Formula & System & Theory & Remark & Result \\
\hline
amorphous In-Zn-O with In:Zn = 1:3 & O atom (bonded to 1 In and 3 Zn; 3.35 Å from the defect) at interstitial H (charge +1; as a hydroxyl; nearest metals Zn at 2.4 Å, In at 2.5 Å, Zn at 2.5 Å, In at 2.6 Å and Zn at 3.0 Å) & HSE06 on r2SCAN geometries & such values missed their lab check; a learned potential made the glass & quadrupole coupling C_Q of ¹⁷O 1.03 MHz \\
amorphous In-Ga-Zn oxide (In:Ga:Zn = 3:1:2) & O atom (bonded to 1 In, 1 Ga and 1 Zn; to 1 In, 2 Ga and 1 Zn without the defect; 2.06 Å from the defect) at an O vacancy (charge +2; the missing O was bonded to 1 In, 1 Ga and 1 Zn; nearest metals Zn at 1.8 Å, Ga at 2.0 Å, In at 2.6 Å, In at 3.3 Å and In at 3.4 Å) & LAK on r2SCAN geometries & such values missed their lab check; a learned potential made the glass; the structure isn't a minimum in HSE06 & quadrupole coupling C_Q of ¹⁷O 6.02 MHz \\
amorphous Ga$_{2}$O$_{3}$ (a-Ga$_{2}$O$_{3}$) & O atom (bonded to 3 Ga; 3.74 Å from the defect) at an O vacancy (charge +2; the missing O was bonded to 4 Ga; nearest metals Ga at 2.1 Å, Ga at 2.1 Å, Ga at 2.3 Å, Ga at 2.4 Å and Ga at 3.1 Å) & r2SCAN & such values missed their lab check; a learned potential made the glass & quadrupole coupling C_Q of ¹⁷O 6.05 MHz; field-gradient asymmetry η 0.14 \\
amorphous In-Zn-O with In:Zn = 5:1 & O atom (of a hydroxyl; neighbours In at 2.14 Å (which has 5 O), In at 2.15 Å (6 O); H at 1.000 Å; 1.0 Å from the defect) at interstitial H (charge -1; as a hydroxyl; nearest metals In at 2.6 Å, In at 2.7 Å, In at 2.7 Å, In at 3.0 Å and In at 3.1 Å) & HSE06 on r2SCAN geometries & such values missed their lab check; a learned potential made the glass; it may ionize in a larger cell; metals trap two of the electrons, and in HSE06 such forms are almost never as stable as charge +1; includes a lasting rearrangement of the glass & quadrupole coupling C_Q of ¹⁷O 5.59 MHz; field-gradient asymmetry η 0.47 \\
In-Ga-Zn oxide (amorphous, 2:1:3 metal atomic ratio) & O atom (bonded to 4 Zn; 3.37 Å from the defect) at an O vacancy holding two H (charge 0; as two H on metals; the missing O was bonded to 3 In and 1 Zn; nearest metals In at 2.0 Å, In at 2.1 Å, Zn at 2.5 Å, In at 2.6 Å and Zn at 3.2 Å) & HSE06 on r2SCAN geometries & such values missed their lab check; a learned potential made the glass; the sign means little, as η is near 1 & quadrupole coupling C_Q of ¹⁷O 1.90 MHz \\
amorphous In-Zn-O with In:Zn = 1:1 & O atom (bonded to 1 In and 3 Zn; 3.06 Å from the defect) at an O vacancy (charge 0; the missing O was bonded to 3 In; nearest metals In at 2.0 Å, In at 2.3 Å, In at 2.6 Å, Zn at 3.2 Å and Zn at 3.3 Å) & r2SCAN & such values missed their lab check; a learned potential made the glass; it may ionize in a larger cell & quadrupole coupling C_Q of ¹⁷O -2.43 MHz; field-gradient asymmetry η 0.28 \\
amorphous Ga-Zn-O with Ga:Zn = 1:5 & O atom (bonded to 4 Zn; 3.61 Å from the defect) at an O vacancy holding one H (charge -1; as H on metal; the missing O was bonded to 2 Ga and 1 Zn; nearest metals Ga at 1.4 Å, Ga at 1.6 Å, Zn at 1.7 Å, Zn at 3.2 Å and Zn at 3.3 Å) & r2SCAN & such values missed their lab check; a learned potential made the glass; it may ionize in a larger cell; metals trap two of the electrons, and in HSE06 such forms are almost never as stable as charge +1 & quadrupole coupling C_Q of ¹⁷O 4.54 MHz; field-gradient asymmetry η 0.21 \\
amorphous In-Ga-Zn oxide (In:Ga:Zn = 2:1:2) & O atom (bonded to 3 In and 1 Zn; 3.07 Å from the defect) at interstitial H (charge -1; as a hydroxyl; nearest metals In at 2.6 Å, Zn at 2.6 Å, Zn at 2.6 Å, In at 2.7 Å and In at 2.8 Å) & HSE06 on r2SCAN geometries & such values missed their lab check; a learned potential made the glass; it may ionize in a larger cell; metals trap two of the electrons, and in HSE06 such forms are almost never as stable as charge +1 & quadrupole coupling C_Q of ¹⁷O -2.77 MHz \\
amorphous In-Ga-O with In:Ga = 1:5 & O atom (bonded to 3 Ga; 1.81 Å from the defect) at interstitial H (charge -1; as a hydroxyl; nearest metals Ga at 2.4 Å, Ga at 2.5 Å, Ga at 2.5 Å, Ga at 2.7 Å and Ga at 2.8 Å) & r2SCAN & such values missed their lab check; a learned potential made the glass; metals trap two of the electrons, and in HSE06 such forms are almost never as stable as charge +1 & quadrupole coupling C_Q of ¹⁷O -2.76 MHz; field-gradient asymmetry η 0.86 \\
In-Ga-Zn oxide (amorphous, 1:3:6 metal atomic ratio) & O atom (bonded to 3 Ga; 3.98 Å from the defect) at an O vacancy holding two H (charge +2; as one H on metal and a hydroxyl; the missing O was bonded to 4 Zn; nearest metals Zn at 1.8 Å, Zn at 2.1 Å, Zn at 2.7 Å, Zn at 2.9 Å and Ga at 3.5 Å) & r2SCAN & such values missed their lab check; a learned potential made the glass & quadrupole coupling C_Q of ¹⁷O 5.39 MHz; field-gradient asymmetry η 0.33 \\
amorphous In-Zn-O with In:Zn = 2:1 & O atom (bonded to 3 In and 1 Zn; 3.10 Å from the defect) at an O vacancy (charge 0; the missing O was bonded to 2 In and 1 Zn; nearest metals In at 1.5 Å, In at 1.9 Å, Zn at 2.1 Å, Zn at 3.6 Å and In at 3.6 Å) & r2SCAN & such values missed their lab check; a learned potential made the glass; includes a lasting rearrangement of the glass & quadrupole coupling C_Q of ¹⁷O 2.53 MHz; field-gradient asymmetry η 0.58 \\
In-Ga-Zn oxide (amorphous, 3:2:1 metal atomic ratio) & O atom (neighbours Ga at 1.88 Å (which has 4 O), Ga at 2.01 Å (5 O), In at 2.13 Å (5 O), In at 2.45 Å (5 O); 3.39 Å from the defect) at an O vacancy (charge 0; the missing O was bonded to 1 In, 1 Ga and 2 Zn; nearest metals In at 1.7 Å, Zn at 1.9 Å, Zn at 2.2 Å, Ga at 2.6 Å and In at 3.6 Å) & HSE06 on r2SCAN geometries & such values missed their lab check; a learned potential made the glass; includes a lasting rearrangement of the glass; the sign means little, as η is near 1 & quadrupole coupling C_Q of ¹⁷O 2.97 MHz; field-gradient asymmetry η 0.93 \\
amorphous In-Ga-O with In:Ga = 3:1 & O atom (bonded to 3 In; 3.82 Å from the defect) at interstitial H (charge -1; as H on metal; nearest metals In at 1.8 Å, In at 1.9 Å, In at 3.0 Å, In at 3.1 Å and In at 3.1 Å) & HSE06 on r2SCAN geometries & such values missed their lab check; a learned potential made the glass; usually not the lowest form at this charge & quadrupole coupling C_Q of ¹⁷O 4.57 MHz \\
low-density amorphous InGaZnO$_{4}$ (4.75 g/cm³) & O atom (of a hydroxyl; neighbours Zn at 1.98 Å (which has 4 O), Zn at 2.10 Å (3 O), In at 2.54 Å (6 O); H at 0.966 Å; 0.97 Å from the defect) at interstitial H (charge -1; as a hydroxyl; nearest metals Zn at 2.6 Å, Zn at 2.7 Å, In at 3.0 Å, Ga at 3.5 Å and In at 3.8 Å) & r2SCAN & such values missed their lab check; a learned potential made the glass; the structure isn't a minimum in HSE06; metals trap two of the electrons, and in HSE06 such forms are almost never as stable as charge +1; includes a lasting rearrangement of the glass & quadrupole coupling C_Q of ¹⁷O -6.48 MHz; field-gradient asymmetry η 0.29 \\
In-Ga-Zn oxide (amorphous, 1:4:1 metal atomic ratio) & O atom (bonded to 2 In and 2 Zn; to 2 In and 1 Zn without the defect; 3.11 Å from the defect) at an O vacancy (charge +2; the missing O was bonded to 1 Ga and 2 Zn; nearest metals Ga at 2.2 Å, Zn at 2.4 Å, Zn at 2.6 Å, Ga at 3.2 Å and Ga at 3.5 Å) & LAK on r2SCAN geometries & such values missed their lab check; a learned potential made the glass; includes a lasting rearrangement of the glass & quadrupole coupling C_Q of ¹⁷O 3.70 MHz \\
amorphous Ga-Zn-O with Ga:Zn = 2:1 & O atom (bonded to 2 Ga and 1 Zn; 2.93 Å from the defect) at an O vacancy (charge +2; the missing O was bonded to 3 Ga; nearest metals Ga at 2.5 Å, Ga at 3.3 Å, Zn at 3.3 Å, Zn at 3.4 Å and Ga at 3.5 Å) & r2SCAN & such values missed their lab check; a learned potential made the glass; includes a lasting rearrangement of the glass & quadrupole coupling C_Q of ¹⁷O 4.75 MHz; field-gradient asymmetry η 0.59 \\
amorphous In-Ga-O with In:Ga = 1:2 & O atom (bonded to 1 In and 2 Ga at 1.86 to 2.29 Å), pristine, quenched model 5 & LAK on r2SCAN geometries & such values missed their lab check; a learned potential made the glass & quadrupole coupling C_Q of ¹⁷O 6.19 MHz \\
In-Ga-Zn oxide (amorphous, 1:2:1 metal atomic ratio) & O atom (bonded to 1 In and 2 Ga; 3.98 Å from the defect) at interstitial H (charge -1; as a hydroxyl; nearest metals Ga at 2.4 Å, Zn at 2.6 Å, In at 3.0 Å, Ga at 3.1 Å and Ga at 3.5 Å) & LAK on r2SCAN geometries & such values missed their lab check; a learned potential made the glass; it may ionize in a larger cell; metals trap two of the electrons, and in HSE06 such forms are almost never as stable as charge +1 & quadrupole coupling C_Q of ¹⁷O -4.80 MHz \\
In-Ga-Zn oxide (amorphous, 1:3:2 metal atomic ratio) & O atom (bonded to 2 In and 2 Zn; 3.42 Å from the defect) at interstitial H (charge -1; as H on metal; nearest metals In at 1.8 Å, In at 2.3 Å, Ga at 2.4 Å, Ga at 2.7 Å and Ga at 3.1 Å) & LAK on r2SCAN geometries & such values missed their lab check; a learned potential made the glass; usually not the lowest form at this charge; includes a lasting rearrangement of the glass & quadrupole coupling C_Q of ¹⁷O 1.39 MHz \\
In-Ga-Zn oxide (amorphous, 10:1:1 metal atomic ratio) & O atom (bonded to 3 In and 1 Zn; 3.68 Å from the defect) at interstitial H (charge +1; as a hydroxyl; nearest metals In at 2.8 Å, Zn at 2.8 Å, In at 2.9 Å, Ga at 3.4 Å and In at 3.7 Å) & HSE06 on r2SCAN geometries & such values missed their lab check; a learned potential made the glass; includes a lasting rearrangement of the glass & quadrupole coupling C_Q of ¹⁷O 1.65 MHz \\
In-Ga-Zn oxide (amorphous, 1:1:2 metal atomic ratio) & O atom (bonded to 1 Ga and 2 Zn; 3.14 Å from the defect) (the higher in coupling of 2 such) at an O vacancy (charge 0; the missing O was bonded to 1 Ga and 3 Zn; nearest metals Ga at 1.4 Å, Zn at 1.7 Å, Zn at 1.7 Å, Zn at 2.3 Å and Zn at 3.3 Å) & LAK on r2SCAN geometries & such values missed their lab check; a learned potential made the glass & quadrupole coupling C_Q of ¹⁷O 5.16 MHz \\
In-Ga-Zn oxide (amorphous, 2:3:1 metal atomic ratio) & O atom (bonded to 1 In and 2 Ga; to 1 In and 3 Ga without the defect; 3.11 Å from the defect) at an O vacancy (charge 0; the missing O was bonded to 1 In, 1 Ga and 1 Zn; nearest metals In at 1.8 Å, Ga at 2.0 Å, Zn at 2.2 Å, In at 3.3 Å and In at 3.5 Å) & r2SCAN & such values missed their lab check; a learned potential made the glass; includes a lasting rearrangement of the glass & quadrupole coupling C_Q of ¹⁷O 5.54 MHz; field-gradient asymmetry η 0.24 \\
amorphous In-Ga-O with In:Ga = 1:1 & O atom (bonded to 2 In and 2 Ga; to 2 In and 1 Ga without the defect; 2.73 Å from the defect) at interstitial H (charge -1; as H on metal; nearest metals Ga at 1.8 Å, In at 2.1 Å, In at 2.3 Å, In at 3.0 Å and Ga at 3.3 Å) & LAK on r2SCAN geometries & such values missed their lab check; a learned potential made the glass; usually not the lowest form at this charge & quadrupole coupling C_Q of ¹⁷O 4.44 MHz \\
amorphous In-Ga-Zn oxide (In:Ga:Zn = 1:1:4) & O atom (bonded to 2 Ga and 1 Zn; 3.00 Å from the defect) at interstitial H (charge -1; as a hydroxyl; nearest metals Zn at 2.3 Å, Zn at 2.5 Å, Zn at 2.5 Å, Zn at 2.6 Å and Zn at 2.9 Å) & LAK on r2SCAN geometries & such values missed their lab check; a learned potential made the glass; metals trap two of the electrons, and in HSE06 such forms are almost never as stable as charge +1; includes a lasting rearrangement of the glass & quadrupole coupling C_Q of ¹⁷O 4.62 MHz \\